DFT results

DFT-r2SCAN gives a freestanding 3.93-nm-thick (100)-oriented thin film of cubic Cu (space group Fm-3m) (thickness 22 ML, temperature 300 K, current direction [011], resolved by atomic-sphere weights) a G_surf/G_total (ballistic, surface states having over 75% of their weight within 5 Å of the surface) of 2 %.